We ran DFT (r2SCAN) on MnIr2Al3(1 1 0) in P4/mmm, #123 (8.3 Å film) and found that its surface energy σ is 1.99 J/m^2. We ran hybrid DFT (HSE06) on TaRh7 in Fm-3m, #225 and found that its electronic DOS in a window of about ±0.4 eV centered on the Fermi energy is 0.736 states/eV per atom. When Ti3Ru8Al5 in I4mm, #107 is calculated with DFT (r2SCAN), the unit-cell parameter a is 4.261 Å and the c is 24.14 Å. We ran PET-OMAD-S (machine-learned potential) on ordered In0.4Al0.6P0.6As0.4(0 1 0) in Cm, #8 (8.1 Å film) and found that its surface energy σ is 0.76 J/m^2. When a (001) surface slab of LaBiO4 (about 10 Å thick (on the ordered crystal's own axes), with S for the outermost O) is calculated with HISS, the calculated minimum direct band gap is 1.710 eV. When the (100) surface of Mg3PdCu in Cmcm (4.5 Å film) is calculated with hybrid DFT (HSE06) (remark: doubtful), the WF is 3.50 eV. We ran DFT (r2SCAN) on YNb2O6(0 1 0) in C2/m, #12 (3.8 Å film) and found that its WF is 3.60 eV. When WMn4Ru in F-43m, #216 is calculated with DFT (LDA) (remark: doubtful: the average over energy may be far from the value at the Fermi level itself, and can even change the other way), the electronic DOS in a window of about ±0.4 eV centered on the Fermi energy is 1.280 states/eV per atom. When the (11-20) surface of NbCu2 in P6/mmm (10.6 Å film) is calculated with DFT (PBEsol), the WF is 4.88 eV. We ran DFT (r2SCAN) on ScZr2Bi(0 1 0) in Cmcm, #63 (10.4 Å film) and found that its calculated bandgap is 0.00 eV. We ran DFT (r2SCAN) on a neutral Y-on-In antisite in YNi2In in P63/mmc (32-atom cell) and found that its electronic DOS in a window of about ±0.4 eV centered on the Fermi energy is 0.644 states/eV per atom. We ran MS0 on Y2CoPtC in P4/mmm, #123 and found that its electronic DOS in a window of about ±0.4 eV centered on the Fermi energy is 0.476 states/eV per atom. When MgAl2Nb6C3 in Cm, #8 is calculated with PET-OMAD-S (machine-learned potential), the transverse sound velocity v_t of the polycrystalline aggregate is 3.811 km/s and the Debye temperature from elastic constants is 513.7 K. When a (001) film of Rh4Pd (about 14 Å thick ({110} on the underlying cubic axes), with Ir for the outermost Rh) is calculated with hybrid DFT (HSE06), the WF is 5.18 eV. When Ag3Cu2 in P4/mmm, #123 is calculated with vdW-DF2, the electronic DOS in a window of about ±0.4 eV centered on the Fermi energy is 0.282 states/eV per atom. When Au8Ge(1 1 0) in I4/mmm, #139 (6.2 Å film) is calculated with hybrid DFT (HSE06) (remark: doubtful), the electronic DOS in a window of about ±0.2 eV centered on the Fermi energy is 0.352 states/eV per atom.